Simulation summary

tetragonal Pb2ClF5 in I4mm, No. 107 by r²SCAN (remark: doubtful: the cell and its end members may not have kept one structure) → E_mix (ref. PbF3 and PbCl3, both Fm-3m) -7.048 meV atom⁻¹